Calculated properties

compound & symmetry & system & method & result & observed \\
\hline
potassium calcium magnesium antimonide (K2CaMgSb2) & Ibam & - & PBE & volume 36 Å³ per atom & - \\
strontium iridium oxide (SrIrO4) & P2/c & - & r2SCAN & net moment 0.0 μB per atom & - \\
Ge2RuI6 & C2/m & - & HSE06 & theoretical least direct gap 1.29 eV & - \\
europium orthotantalate (EuTaO4) & C2/c & - & r2SCAN & energy of formation -3.3 eV per atom & - \\
chromium(III) oxychloride (CrOCl) & Pmmn & - & r2SCAN+U & energy of formation -1.9 eV per atom & formation enthalpy -1.957 eV/atom (298 K) \\
barium lanthanum copper selenide (BaLaCuSe3) & Cmcm & - & HSE06 & energy of formation -1.9 eV per atom & - \\
NiCo2O4 & Imma & - & r2SCAN & net moment 0.3 μB per atom & NiCo2O4 (spinel, Fd-3m): saturation moment per atom 0.214 μB \\
Gd-Mg-Au compound GdMgAu5 & I-4m2 & - & r2SCAN & energy of formation -0.6 eV per atom & - \\
barium yttrium copper selenide (BaYCuSe3) & Cmcm & - & HSE06 & theoretical band gap 1.8 eV & - \\
cesium potassium bismuth bromide (Cs2KBiBr6) & P-1 & - & r2SCAN+rVV10 & density 4.15 g/cm³; cohesive energy 2.98 eV/atom & - \\
fairfieldite (Ca2Mn(PO4)2·2H2O) & - & - & r2SCAN+U+rVV10 & net moment 0.0 μB per atom & - \\
Co-Ni-Be compound Co2Ni2Be & I4/mmm & - & r2SCAN & net moment 0.0 μB per atom & - \\
barium nitride (Ba3N2) & R-3c & - & r2SCAN+rVV10 & net moment 0.0 μB per atom & - \\
LiBa2B5O10 & P21/m & - & DD-r2SCANH with spin-orbit coupling & excess of the least direct gap over the band gap by DD-r2SCANH 0.28 eV & - \\
lithium chromium vanadium chloride (LiCrVCl6) & R3 & - & r2SCAN+rVV10 & volume 21 Å³ per atom & - \\
TlNbO4 & C2/c & - & r2SCAN & density 8.04 g/cm³; energy above competing phases 50 meV/atom; cohesive energy 5.30 eV/atom & - \\
copper mercury sulfide (Cu5HgS4) & C2 & - & the learned potential PET-MAD, at its own relaxed structure and not DFT's & volume, as a learned potential alone relaxes it 17.24 Å³ per atom; formation energy, as a learned potential alone relaxes it -0.220 eV per atom; energy above rivals, as a learned potential alone relaxes it 28 meV per atom & - \\
barium nickel oxide (BaNiO2) & Fdd2 & - & r2SCAN & energy of formation -1.8 eV per atom & - \\
La(OH)3·H2O & Pm & temperature: 800 & PET-MAD corrected by r2SCAN+D4, by classical dynamics at 300 K & linear thermal expansion at 300 K in dynamics under a potential corrected by DFT 14.4 10⁻⁶/K & - \\
cesium dititanate (Cs2Ti2O5) & R32 & - & r2SCAN & energy above competing phases 30 meV/atom & - \\
barium lutetium hafnium oxide (Ba5Lu2Hf5O18) & Pm & - & HSE06 & theoretical least direct gap 5.04 eV; density 8.56 g/cm³; energy above competing phases 43 meV/atom & - \\
TiCdB & P63/mmc & - & r2SCAN & theoretical band gap 0.0 eV & - \\
lithium nickel silicide (LiNiSi2) & Fm-3m & - & PBE & density 4.13 g/cm³; energy above competing phases 194 meV/atom; cohesive energy 4.03 eV/atom; states at Fermi level 0.40 per eV per atom & - \\
barium magnesium iridium silicide (BaMgIr2Si) & P4/nmm & - & PBE & density 9.52 g/cm³; cohesive energy 5.08 eV/atom; states at Fermi level 0.22 per eV per atom & - \\